First-principles data

polar orthorhombic Hf₀.₂₅Zr₀.₇₅O₂ (space group 29) with cation-site La at 6.25% and compensating O vacancies on 1.56% of the O sublattice, cell and ions relaxed to zero stress, single Zr₂₃Hf₇La₂O₆₃ SQS cell, single-domain state, 1 along the long axis, 3 along P measured from the fluorite phase | hybrid DFT (HSE06) (remark: not checked against measurements) | d33 -1.7 pm/V | d31 -4.6 pm/V | d32 -2.7 pm/V | d15 -6.2 pm/V | d24 6.3 pm/V | effective piezoelectric coefficient d33,f of a clamped film along c -3.82 pm/V
polar Pca2₁ phase of HfO₂ with 9.38 cat.% Ga and 9.38 cat.% V, cell and ions relaxed to zero stress, single Hf₂₆Ga₃V₃O₆₄ SQS cell, single-domain state, 1 along the long axis, 3 along P measured from the fluorite phase | DFT (r2SCAN) (remark: not checked against measurements; uncertain, as one strain is very soft; functionals disagree widely) | d33 -23.2 pm/V